compound & space group & system & functional & remark & result \\
\hline
elementary step SiF3* → SiF2* + F* on the Si-terminated ZrSi2(021) surface, axes c < a < b & - & - & harmonic transition-state theory on RPBE//rev-vdW-DF2 & the barrier may be too low, as DFT didn't follow the whole path & log10 of the forward rate constant in s⁻¹ (200 °C) 1.8; log10 of the forward rate constant in s⁻¹ (300 °C) 3.7; log10 of the forward rate constant in s⁻¹ (400 °C) 5.1; log10 of the backward rate constant in s⁻¹ (300 °C, per site at unit coverages) 3.9 \\
near-interfacial O_i defect in an a-HfO2/a-InGaZn4O7 stack & - & in a-InGaZn4O7, 0.1 Å from interface 2, bonded to 2 O when q = +2 and to 1 Ga + 1 Hf + 1 Zn when q = -2 & r2SCAN & one site in one model; one charge is only metastable; the glass itself may hold the carrier; the same calculation in HSE06 missed its lab check & transition level above valence band of amorphous InGaZn4O7 (+2/+1) -0.56 eV \\
tetragonal MoSi2 (molybdenum disilicide) & I4/mmm, tetragonal & vacancy-mediated Ir diffusion, begun from Ir on an Si site and an Si vacancy, lowest pair configuration with Ir relocated to an Mo site & r2SCAN & - & Bader charge of Ir (in the lowest state) -1.61 e; magnetic moment of Ir (in the lowest state) 0 μB; relaxation volume (in the lowest state) -0.7 Å³; shortest Ir-Si distance (in the lowest state) 2.44 Å; shortest Ir-Mo distance (in the lowest state) 2.60 Å \\
HCO_ad on the CoAl(110) facet terminated by both Al and Co and already bearing Al(CH3) at a surface density of 3.3 nm⁻² & - & slab area 0.91 × 10⁻¹⁴ cm² per cell & rev-vdW-DF2 & - & net Bader charge on the adsorbate -1.11 e; work function change on adsorption -0.06 eV; highest harmonic wavenumber of the adsorbate 2875 cm-1 \\
rhombohedral ZnInGaO4 (indium gallium zinc oxide) & R3m, rhombohedral & Li_Zn defect, ordered host, 1×10²⁰ defects per cm³ in charge state -1, at 300 K, within the RTA, excluding free-carrier scattering & PBEsol (partly with r2SCAN force constants) + T-matrix and Boltzmann transport & the same calculation in r2SCAN missed its lab check on dopants that give free carriers; the defect's scattering is probably a little low; the real, disordered material conducts heat much less well & phonon mean free path (below which 50% of the heat is carried) 200 nm \\
4H-silicon carbide & P63mc, hexagonal & Mn_Si defect, 4H, site Si_k, q = -1, 2S = 4, n_def = 1 × 10²⁰ cm⁻³, no phonon-carrier scattering & PBEsol (partly with r2SCAN force constants) + T-matrix and Boltzmann transport & the same calculation in r2SCAN missed its lab check on dopants that give free carriers; the defect's scattering is probably a little low; leaves out scattering by the defect's spin or reorientation; rough, as its electronic state depends on the k-points; rough, as an atom is too loosely held to be harmonic; sensitive to a small gap between the defect's levels & mean phonon-defect scattering rate from the force-constant change alone (2 THz) 53 ns⁻¹; mean phonon-defect scattering rate from the force-constant change alone (3 THz) 46 ns⁻¹; mean phonon-defect scattering rate from the force-constant change alone (4 THz) 45 ns⁻¹; mean phonon-defect scattering rate from the force-constant change alone (6 THz) 150 ns⁻¹; mean phonon-defect scattering rate from the force-constant change alone (8 THz) 150 ns⁻¹; mean phonon-defect scattering rate from the force-constant change alone (12 THz) 110 ns⁻¹ \\
heavily Sb-doped diamond (Fd-3m, doping concentration 5.5 × 10²¹ cm⁻³, 3.12% of C lattice sites) & - & neutral dopants in a periodic supercell, undoped r2SCAN lattice parameters, without SOC & HSE06 on r2SCAN geometries & not checked against measurements & shift of the valence band edge on doping (aligned at the host's cores) 0.270 eV; spectral weight kept by the valence band edge 81 %; share of the valence band edge on Sb 14 %; shift of the conduction band edge on doping (aligned at the host's cores) -0.401 eV; spectral weight kept by the conduction band edge 91 %; share of the conduction band edge on Sb 21 % \\
single Ga impurity atom in densified SiO2 glass & - & charge q = +2, EF − E_VBM = Eg/2, mean of the per-cell minimum-energy sites & r2SCAN & not checked against measurements; the glass is a bond-switching model & solution energy (against bulk Ga) 3.63 eV; solution energy (against a free Ga atom) 0.79 eV \\
amorphous oxide with a metal composition of In:Ga:Zn = 2:1:2 & - & H atom (neighbours Ga at 1.75 Å (which has 4 O), In at 1.77 Å (4 O); nearest O at 2.40 and 2.52 Å) at interstitial H (charge -1; as H on metal; nearest metals Ga at 1.7 Å, In at 1.8 Å, Zn at 3.0 Å, In at 3.0 Å and Zn at 3.1 Å) & LAK on r2SCAN geometries & such values missed their lab check, which had only other elements; a learned potential made the glass; usually not the lowest form at this charge; includes a lasting rearrangement of the glass & quadrupole coupling C_Q of ²H 0.087 MHz; field-gradient asymmetry η 0.14 \\
pristine p(2×2)-reconstructed Ge(100) with buckled dimers & - & C atom (bonded to 2 C and O) of intact adsorbed hexafluoroacetylacetone (enol), θ = 0.78 nm⁻² & r2SCAN on r2SCAN+rVV10 geometries & less sure, as electrons probably drifted into a level that the hole pulls down & Bader charge of C (with the core hole, counting its charge) -0.58 e; adsorbate's gain of Bader electrons with the core hole (which overstates the charge transfer) 0.36 \\
(Ge, Ti) co-doped monoclinic ZrO2 (P21/c) with 6.25% Ge and 6.25% Ti on the cation sites & - & fully relaxed, single Zr28Ge2Ti2O64 SQS & HSE06 & not checked against measurements & calculated band gap (counting any defect levels) 4.74 eV \\
electrode reaction [Cu(H2O2)(O2)(H2O)4]⁺ + e⁻ ⇄ [Cu(HO2)2(H2O)3] + H2O (aqueous) & - & ligand, in any protonation state: peroxide & PBE0-D3(BJ)/SMD//B3LYP-D4 with no outer waters and a literature proton hydration energy & the same calculation in ωB97M-V/SMD missed its lab check; the method's mean absolute error on like measurements is 0.38 V; a ligand is largely a radical, so the oxidation state is only formal & standard reduction potential vs SHE 0.44 V \\
transition state in the aqueous cleavage of the Cd-Se bond of Cd(OH)(H2O)2-SeH (a cluster model of CdSe) by H3PO4 & - & 3 further explicit waters, etchant at 1 mol/L, direct path with no adduct; at this point: 2 Cd-O bonds form and Cd-Se breaks & ωB97M-V/SMD//B3LYP-D4 & - & Cd-Se Wiberg bond order (bond to the leaving group) 0.08; intrinsic atomic orbital charge on the central Cd 1.57 e; intrinsic atomic orbital charge on the leaving Se -0.79 e \\
gaseous P(NEt2)2(OH)⁺ & - & doublet, cation of: bis(diethylamino)(hydroxy)phosphine & ωB97X-D3(BJ) & - & zero-point energy 8.116 eV \\
Si2N2O & Cmc21 & Bi on Si's site, net spin 1 μB at charge 0 and 0 μB at charge -1 & HSE06 & such barriers missed their lab check, and real ones can be far lower & classical capture barrier from the configuration-coordinate curves (hole capture at charge -1) 0.84 eV; Marcus capture barrier (hole capture at charge -1) 0.44 eV \\
GaSb (gallium antimonide) & - & Ga_Sb defect, charge -2, atom: Ga with 4 Ga at 2.42 to 2.43 Å, part of the defect & PBEsol ΔSCF on r2SCAN geometries & such values missed their lab check, which had only other elements; one k-point can split like atoms by about 0.3 eV & core-level Ga 2p binding-energy shift (relative to the perfect crystal) -1.48 eV \\
YAG (Y3Al5O12) & Ia-3d & Re on Y's site & r2SCAN & the spin is unsure & unpaired electrons (charge +4) 0.0; unpaired electrons (charge +3) 1; unpaired electrons (charge +2) 2; unpaired electrons (charge -1) 3; unpaired electrons (charge -2) 2; local moment on the Re atom (charge +3, in its PAW sphere) 0.89 μB \\
Rh substituted for one N atom 4.3 Å below the TiN(100) surface & - & - & rev-vdW-DF2 & this method missed its lab check on pure metals & substitution energy (Rh taken from solid Rh, N returned to gaseous NH3 minus 3/2 H2) 6.27 eV \\
alpha-antimony telluride & - & B_Te defect, 6c Wyckoff site, 3 Sb neighbors, mean distance 3.00 Å & HSE06 & this method missed its lab check & highest stable charge 0.00 e \\
reaction Al(C2H5)3Cl* + TiCpCl2* → Ti(C2H5)CpCl2* + Al(C2H5)2Cl* on Al-terminated Al3Ti(110) & - & - & harmonic transition-state theory on optB88-vdW//rev-vdW-DF2 & the same calculation in rev-vdW-DF2 missed its lab check on barriers; a bond is so stretched that an adsorbate may be little more than its pieces; only an estimate, as no saddle converged & log10 of the backward rate constant in s⁻¹ (300 °C, per site at unit coverages) 1.8 \\
gas-phase abstraction reaction of WF6 with GeH3 to give WF5 and GeH3F & - & - & PBE0-D3(BJ)//ωB97X-D3(BJ) & the same calculation in ωB97M-V missed its lab check on transition metals' reaction enthalpies; strong spin-orbit coupling is left out & reaction enthalpy at 298 K -25.1 kJ/mol \\
amorphous Ga-Zn oxide (Ga:Zn = 5:1) & - & Ga atom (neighbours O at 1.87, 1.88, 1.90, 1.95 and 2.25 Å; nearest metal Ga at 2.89 Å; 2.99 Å from the defect) at an O vacancy with one H 2.9 Å away (charge 0; as H on metal; the missing O was bonded to 3 Ga; the metals nearest to the vacant site are Ga at 1.7 Å, Ga at 1.8 Å, Ga at 2.2 Å, Ga at 3.4 Å and Ga at 3.4 Å) & r2SCAN & a learned potential made the glass; this form is never the stable one in HSE06 & net s spin on the atom (in its PAW sphere) 0.005 electrons; net p spin on the atom (in its PAW sphere) 0.005 electrons; net d spin on the atom (in its PAW sphere) 0.001 electrons \\
cubic SrTiO3 (Pm-3m) doped with H on 2.08% of the O sites (1.0×10²¹ cm⁻³) & - & neutral dopants in a periodic supercell, undoped r2SCAN lattice parameters, without SOC & TASK on r2SCAN geometries & the same calculation in HSE06 missed its lab check & calculated change in the band gap on doping (between the host-like band edges) 0.162 eV \\
monoclinic zirconia & - & Ge_Zr-Cl_O pair, charge 0, spin 1/2, on the O site with 3 Zr at a mean 2.09 Å, about C1 symmetry, nucleus: Zr with 6 O at 2.05 to 2.24 Å and 1 Cl at 2.44 Å, 4.57 Å from the atom with the most spin & DD-PBE0 on HSE06 geometries & this charge is never the stable one; the isotropic part lacks core polarization & axial ⁹¹Zr hyperfine coupling b (A∥ = a + 2b) -2.11 MHz \\
Cl/Si0.5Ge0.5(100)-(2×1) at a coverage of one Cl on each dimer atom & - & etch step Cl2(g) → Cl (held as an anion, near the surface but with no covalent bond to it) + Cl (on a further Ge and a further Si), with the surface's Ge-Si parted (the first reaction of Cl2 near the Si-Ge back bond of (*Ge)2(*GeCl)SiCl), near the site: one Ge that starts bonded to Si at 2.38, Ge at 2.44, Ge at 2.44 and Ge at 2.45 Å, 1.22 nm² cell & r2SCAN+rVV10 & this method missed its lab check on barriers; another bond may react more easily; one random arrangement of the alloy & activation barrier (from the adsorbed state) 0.54 eV; transition-state energy (relative to the separated reactants) 0.33 eV; reverse barrier 0.66 eV; overall barrier (largest rise from any state to a later one) 0.54 eV \\
hexagonal Ti2AlN & P63/mmc, hexagonal & vacancy-mediated Y diffusion, on the Al sublattice, in a pair with one Al vacancy & PBEsol on r2SCAN geometries & not checked against measurements; an upper bound; activation energies built on it missed their lab check & migration barrier (within the (001) plane) 0.83 eV; top of the highest hop in which the guest moves (above the lowest guest-vacancy pair) 0.09 eV \\
reaction Ru(acac)3* → Ru(CH3C(O)CHC(CH2)O)(acac)2* + H* on Ru(10-15) precovered with 5.9 Si per nm² & - & 1.69 nm² cell, acac: acetylacetonate & RPBE//rev-vdW-DF2 & - & energy of the transition state relative to the gas-phase reactant 1.85 eV \\
the reaction N2H4* + F* → NH2NH* + HF* on Pt(111) & - & - & rev-vdW-DF2 & this method missed its lab check; a lower minimum lies just before the saddle; the top lies below the separated reactants or products & activation barrier from the separately adsorbed reactants -0.50 eV \\
bond-breaking step CH3CH2OH* → CH3CHOH* + H* on fluorine-precovered rhodium (111), 9.9 F nm⁻² & - & slab area 1.01 × 10⁻¹⁴ cm² per cell & harmonic transition-state theory on optB88-vdW//rev-vdW-DF2 & the same calculation in rev-vdW-DF2 missed its lab check on clean surfaces' barriers; any barrier to entering the layer is left out & log10 of the reaction probability per collision from the gas (300 °C, if the layer doesn't block it) 0.0 \\
Hf0.5Zr0.5O2 (polar orthorhombic Pca2₁) doped with Sr on 3.12% of the cation sublattice and charge-balanced by vacancies on 1.56% of O sites & - & on a (111) polar-phase template at +3% epitaxial strain, in its own energetically favored orientation, one Zr16Hf15SrO63 quasirandom configuration & r2SCAN+rVV10 & - & mean Bader charge of Sr 1.60 e; mean Bader charge of Hf 2.73 e; mean Bader charge of Zr 2.69 e; mean Bader charge of O -1.36 e \\
low quartz (silica) & - & Cu_i-B_Si pair, total magnetic moment 1 μB for q = -1 and 0 μB for q = -2, metastable configuration at q = -1 & r2SCAN & it has rearranged away from the named sites; one charge is never the lowest (negative U); this method missed its lab check & transition level above valence band (-1/-2) 3.97 eV; transition level below conduction band (-1/-2) 2.63 eV \\
Be at the Σ9 (114)[1-10] symmetric tilt grain boundary in bcc Mo & - & one solute atom per 0.84 nm² & r2SCAN & only its sign was checked against measurements & Rice-Wang change in the work of separation per solute atom (negative if embrittling) (solute left where the cleavage finds it) -0.24 eV; change in the work of separation per area (solute left where the cleavage finds it) -0.05 J/m² \\